crystal	symmetry	system	experiment	theory	result
Pd3Ni4Ge4Si	I4mm	+1% biaxial strain in the (001) plane	-	PET-OMat-S (machine-learned potential)	average volume per atom 14.2 A^3/atom
trigonal Si₆GeC₅	P31m, no. 157	biaxially strained by +2% in the (0001) plane, cell otherwise fixed	-	HSE06@PBE	computed minimum direct band gap 2.585 eV
rhombohedral YAlS₃	R3̄c, no. 167	-	-	DFT-PBE	minimum optical phonon frequency ω_min at the Γ point (imaginary modes negative) -117.3 cm-1
NbN	P63mc	-	NbN (hexagonal): formation enthalpy -56.8 kcal/mol, or -1.23 eV/atom	DFT-PBE	formation energy from the elements -0.99 eV per atom
rhombohedral ZnCl₂ (zinc dichloride)	R3̄m, no. 166	in the NiCl₂ lattice	-	DFT-PBEsol	computed minimum direct band gap 4.190 eV
TiMo3S4Se4	Pmm2	-	-	rev-vdW-DF2	formation energy from the elements -0.89 eV per atom
PbGe2SiS5	Cm	on the lattice of PbGe2SiSe5	-	PBE0@PBE	computed electronic band gap 2.40 eV
MoS₃ (molybdenum trisulphide)	-	sheet, isotropic in-plane strain of +1%	-	DFT-HSE06	computed electronic band gap 1.05 eV